We ran r²SCAN on Mg$_2$TiIr$_2$ [I4/mmm, No. 139] (partner: Mg(0001)) and found that its adhesion work on the Mg(0001) surface (r2SCAN meta-GGA) is 0.87 J m-2, its wetting ratio W$_{ad}$/2γ with Mg(0001) (r²SCAN) is 0.71 and its interfacial energy with Mg(0001) (r2SCAN) is 0.39 J m-2.
We ran r²SCAN on TaNbCH [P3m1, No. 156] and found that its adhesion work on the Mg(0001) surface (r2SCAN meta-GGA) is 3.01 J m-2 and its wetting ratio W$_{ad}$/2γ with Mg(0001) (r²SCAN) is 2.46.